Computed values

Within r²SCAN, substitutionally Nb-doped MgZnO2 (Pmc21, 12.5% of Mg sites, 2.6×10²¹ cm⁻³) (ordered alloy, neutral dopants in a periodic supercell, undoped r2SCAN lattice parameters, without SOC) (remark: not checked against measurements) is found to have a minority-channel Nb d-level centroid in the conduction band, E − E_VBM of 5.93 eV, a minority-spin Nb d conduction-band level bottom above the VBM of 5.42 eV, a maximum energy of the minority-spin Nb d level within the conduction band above the VBM of 7.38 eV, an occupancy of the minority-spin Nb d resonance in the conduction band of 0.0 % and a Nb character of the minority-spin Nb d resonance in the conduction band of 59 %.